Computed values

* ordered Mg0.5Cd0.5Se(11-20) (P3m1, #156), slab thickness = 6.5 Å: PBE+D3 valence band maximum below the vacuum level 5.97 eV
* α-cristobalite germanium dioxide(001) (P4_12_12, #92), slab thickness = 11.0 Å: r2SCAN+rVV10 valence band maximum below the vacuum level 8.46 eV